DFT results

Ti4Rh7Ge6 (Im-3m) by r²SCAN → net magnetic moment μ 0.00 Bohr magnetons per atom
Cd$_4$SeS$_3$ (Pmn2$_1$) by HSEsol → net magnetic moment μ 0.00 Bohr magnetons per atom
BeCdGe$_2$As$_4$ (I$\bar{4}$) by HSE → net magnetic moment μ 0.00 Bohr magnetons per atom
YPdIn (P$\bar{6}$2m) by r²SCAN → net magnetic moment μ 0.00 Bohr magnetons per atom
L21 MgNi$_2$Sn by r2SCAN+rVV10 → net magnetic moment μ 0.00 Bohr magnetons per atom
NaInS$_2$ (R$\bar{3}$m) by HSE06+D3 → net magnetic moment μ 0.00 Bohr magnetons per atom
PrRuAl$_4$ (Pmma) by r²SCAN (remark: 4f moments left out) → net magnetic moment μ 0.00 Bohr magnetons per atom
Gd2SnI2 (R-3m) by r2SCAN+rVV10 → net magnetic moment μ 0.00 Bohr magnetons per atom
Y$_2$(CN$_2$)$_3$ (R$\bar{3}$c) by r²SCAN → net magnetic moment μ 0.00 Bohr magnetons per atom
Mn$_3$FeS$_6$ (Pm) by HSE → net magnetic moment μ 0.00 Bohr magnetons per atom
Ca3Ti2O7 (Cmc21) by r2SCANh → net magnetic moment μ 0.00 Bohr magnetons per atom
In$_4$As$_3$Te (I$\bar{4}$2m) by r²SCAN → net magnetic moment μ 0.00 Bohr magnetons per atom
Li$_2$NiSiO$_4$ (Pmn2$_1$) by r2SCAN+U → net magnetic moment μ 0.00 Bohr magnetons per atom
ScCu$_4$Hg (F$\bar{4}$3m) by GGA-PBEsol → net magnetic moment μ 0.00 Bohr magnetons per atom
YCuW2O8 (yttrium copper tungsten oxide) (P2/c) by r2SCAN+rVV10 → net magnetic moment μ 0.00 Bohr magnetons per atom
BaAu$_2$Cd$_3$ (C2/m) by r²SCAN → net magnetic moment μ 0.00 Bohr magnetons per atom